At the HSEsol level, a sheet of ZrP2O6F2 [P-3m1] (1 layer) shows an electron affinity of 3.19 eV.
At the hybrid DFT (HSE06) level, the point defect S_O (6-fold site) in Sr6ZrO8 [No. 225] (doped with 3.12% sulfur) shows a computed widest gap near the Fermi level of 5.018 eV and a computed gap between filled and empty levels of 5.018 eV.
At the hybrid DFT (HSE06) level, a (110)-oriented Sr5MgIn4 surface [No. 123] (11.4 Å thick film) shows a work function of 2.89 eV.
According to optB86b-vdW, the neutral point defect v_Ta in TiTaCo2Al4 [No. 25] (32 atoms per supercell) has a density of states within about 0.4 eV of the Fermi level of 0.571 states/eV per atom.
At the hybrid DFT (HSE06) level, a neutral H interstitial in Sr2Pd4P3Sb [P-4m2] (30-atom cell, from the pure elements) (remark: doubtful: it includes the strain energy of another functional's geometry) shows a formation energy of 0.23 eV.
According to BEEF-vdW, the point defect Fe_Pt in La3IrPt [No. 12] (substitution level 1/6) has a density of states within about 0.4 eV of the Fermi level of 0.764 states/eV per atom.
According to DFT-PBEsol, the neutral point defect S_Se (site 1 of 4) in Cd4ZnSSe4 [No. 160] (30-atom host supercell, chemical potentials taken from the elemental phases) has a formation energy of -0.17 eV.
At the rev-vdW-DF2 level, In8SeS7 [No. 160] shows a computed band gap of 0.54 eV.